First-principles data

crystal  space group  functional  states at the Fermi level [per eV per atom]
Sn4FeY2  Amm2, no. 38  r2SCAN  0.43
Pd3PtSi4  Pm  r2SCAN  0.25